{"compound": "tetragonal Hf₄IrAu", "space_group": "#123", "system": "ε_[001] = +3%, uniaxial", "method": "r2SCAN", "mean transverse strain [%]": -1.082}